formula & symmetry & case & theory & remark & ΔE$_f$ [eV] \\
\hline
Au$_3$PtY$_4$ & No. 25 & neutral Pt vacancy (VPt), 32-atom cell, from the pure elements & PET-OMat-S (machine-learned potential) & - & 2.7 \\
Cu$_2$Pd$_5$Hf & No. 12 & neutral Pd vacancy (VPd) (next to 4 Cu, 2 Hf and 6 Pd), 32-atom cell, from the pure elements & HSE & doubtful: it includes the strain energy of another functional's geometry & 2.1 \\
ordered Sn$_{0.125}$Ge$_{0.625}$Si$_{0.25}$ & No. 25 & neutral Ge vacancy (VGe) (next to 3 Ge and 1 Si), 32-atom cell, from the pure elements & LDA & doubtful: it includes the strain energy of another functional's geometry & 2.9 \\
In$_2$AgNb & No. 123 & neutral Ag vacancy (VAg), 32-atom cell, from the pure elements & MACE-MPA-0 (machine-learned potential) & - & 0.6 \\